Al5C3N (space group P6_3mc) was studied in r²SCAN, where its conduction-band effective mass parallel to the ab plane equals 0.29 m_0 and its electron effective mass me* along the c direction equals 0.81 m_0.
C8H9N3O (space group P-1) was studied in r2SCAN+rVV10, where its band gap pressure coefficient equals -76.7 meV/GPa, its calculated derivative of the band gap with respect to ln V equals 0.97 eV, its calculated rate of change of the minimum vertical gap with the natural logarithm of volume equals 0.85 eV and its hydrostatic bulk modulus equals 12.6 GPa.
Ba5SnBi2 (space group Pnma) was studied in r2SCAN+rVV10 shifted to the HSE06 gap, where its calculated absorption edge offset above Eg equals 0.09 eV, its direct absorption onset at α = 10 μm⁻¹ equals 1.14 eV, its optical absorption coefficient for vertical transitions at a wavelength of 589 nm equals 44 per μm and its photovoltaic efficiency limit of a 0.5 μm film from direct optical transitions equals 23.1 %.
Nb5W (space group Cmmm) was studied in r²SCAN, where its principal EFG component Vzz at the W site equals -2.29 ×10²¹ V/m² and its ηQ(W) equals 0.75.
Within r²SCAN, Ca2Ni3Ge5 (space group Ibam) is found to have a V/N of 16.7 Å3/atom.
Fr6SnCl8 (space group R-3) was studied in r2SCAN+rVV10, where its bulk modulus divided by modulus of rigidity equals 3.45, its speed of sound (longitudinal) equals 2.19 km s⁻¹, its transverse elastic wave velocity vt equals 1.00 km s⁻¹, its average speed of sound equals 1.13 km s⁻¹, its θD equals 99 K and its amorphous limit of the lattice thermal conductivity equals 0.20 W m-1 K-1.
Within r2SCAN+rVV10, PaHCl (space group R-3m) is found to have a colour parameter L* of 65, a CIE a* of 9, a CIELAB b* of 3 and a C* (CIELAB color) of 10.
Within HSE06, MgMn2O8 (space group P-3m1) is found to have a calculated band gap of 2.74 eV.
La2RhGa3 (space group Cm) was studied in r²SCAN, where its colour parameter L* equals 78, its CIE a* equals 1, its CIELAB b* equals 1 and its C* (CIELAB color) equals 2.
BaPb2CdBr8 (space group P2/m) was studied in r2SCAN+rVV10, where its average QTAIM charge of Ba equals 1.58 e, its average QTAIM charge of Pb equals 1.23 e, its average QTAIM charge of Cd equals 1.11 e and its average QTAIM charge of Br equals -0.64 e.
Within r²SCAN, Rb6O (space group P6_3/m) is found to have a V/N of 69.0 Å3/atom.
Within r²SCAN, La2TiPt3Ga4 (space group P-4m2) is found to have a calculated band gap of 0.00 eV.